DFT results

formula, symmetry, case, functional, result
Sb4Se3, "R-3m, No. 166", -, r²SCAN+rVV10, V/N 28.4 Å^3/atom
Ti6PdIn, "Pm-3, No. 200", -, r2SCAN meta-GGA, net magnetic moment μ 0.00 Bohr magnetons per atom
Hf3ZnO, "Cmcm, No. 63", -, "Eliashberg theory (on r²SCAN's linear response, with PBEsol's spin-orbit correction)", "intrinsic coherence length ξ_0 (r²SCAN, SOC-corrected where applicable) 365 nm; r2SCAN λ⟨ω²⟩ with spin-orbit correction where applied 202 meV²; r2SCAN logarithmically averaged phonon energy ħω_log, with the spin-orbit coupling correction if any 14.3 meV"
Ag2ZnSiO4, "Pc, No. 7", temperature: 300, Boltzmann equation in the hybrid HSE06, "average κ_L at 300 K (HSE06, BTE) 1.01 W/mK; smallest eigenvalue of κ_lat (HSE06, phonon BTE, T = 300 K) 0.93 W/mK; lattice thermal conductivity anisotropy ratio κ_max/κ_min at 300 K (BTE, HSE06) 1.17; mean ratio of phonon linewidth to phonon frequency at 300 K from the Boltzmann equation with HSE06 force constants 6.98 %; off-diagonal share of the lattice thermal conductivity at 300 K in an HSE06 BTE calculation 28.04 %"
chalcopyrite CdSiSb2, -, "temperature: 300, mass of: Cd, mass: 65.4", "Boltzmann equation in r²SCAN+rVV10, with Cd's mass set to 65.4", "relative coherence contribution to the lattice thermal conductivity at 300 K (BTE, r2SCAN, one element's mass changed) 1.24 %; Γ_4ph/Γ_total of heat-carrying phonons at 300 K (r2SCAN, BTE, mass of one element changed) 22.0 %; κ-weighted median phonon MFP at 300 K with mass substitution on one element (Boltzmann transport, r2SCAN meta-GGA) 200.5 nm; r2SCAN phonon thermal conductivity in the a direction at 300 K from Boltzmann transport theory with one element's mass artificially altered 8.32 W/mK; b-axis lattice thermal conductivity at 300 K (BTE, r2SCAN) with the atomic mass of one element changed 8.32 W/mK; phonon thermal conductivity in the c direction at 300 K from the BTE with r2SCAN force constants and one element assigned a different mass 7.53 W/mK"
KTP-type CsTiO(AsO4), -, -, "r²SCAN with the gap of HSE06, with independent particles", maximum principal long-wavelength index of refraction 1.90; single-oscillator energy E_0 8.5 eV
LiOH·H2O, "C2/m, No. 12", -, r2SCAN meta-GGA, computed E_gap 5.47 eV
Ni5Si3, P63/mcm, -, linear response in r²SCAN, "λ_ep (r2SCAN, with any SOC correction) 0.31"
CsAu2Sn2, C2/m, -, r2SCAN meta-GGA, E_f -0.32 eV atom⁻¹
brownmillerite-type Sr2In2O5, -, (110) face, DFT (PBEsol), surface formation energy 1.15 J m-2
wurtz-stannite Li2CdGeS4, -, -, DD-r²SCANH with spin-orbit coupling, difference between the lowest direct and fundamental band gaps (E_dir − E_g) in DD-r2SCANH 0.00 eV
TiRu6P4, P-6m2, (11-21) surface, r2SCAN meta-GGA, surface formation energy 2.06 J m-2
NbV2P, "Cmcm, No. 63", -, r2SCAN meta-GGA, compression modulus 215 GPa
MnCoAl2, "I4/mmm, No. 139", (111) face, r2SCAN meta-GGA, surface formation energy 1.91 J m-2
Ga2SiS, I-42d, "temperature: 600, carriers: holes, doping: 19", r²SCAN's bands with HSE06's correction to the gap (with spin-orbit coupling), computed E_gap with SO coupling 2.08 eV
pentabismuth heptaoxide nitrate (Bi5O7(NO3)), "P2_1/c, No. 14", -, HSE06 hybrid DFT, computed min. direct gap 3.98 eV